Calculated properties

NaNb3O8 (Pmmn, #59); r2SCAN meta-GGA; isochoric specific heat at 298 K 0.528 J/(g K)
Y7ScO12 (C2/c, #15); r2SCAN meta-GGA; isochoric specific heat at 298 K 0.465 J/(g K)
zinc-blende MgSe (F-43m, #216); r2SCAN+rVV10; isochoric specific heat at 298 K 0.443 J/(g K)
AlVO4 (P-1, #2); r2SCAN meta-GGA; isochoric specific heat at 298 K 0.713 J/(g K)
Ca5GeBr12 (C2/m, #12); r2SCAN+rVV10; isochoric specific heat at 298 K 0.352 J/(g K)
CuAlCr4Se8 (F-43m, #216); r2SCAN meta-GGA; isochoric specific heat at 298 K 0.348 J/(g K)
Cu3TaTe3S (R3m, #160); r2SCAN+rVV10; isochoric specific heat at 298 K 0.240 J/(g K)
ZnScCrS4 (Imma, #74); r2SCAN meta-GGA; isochoric specific heat at 298 K 0.535 J/(g K)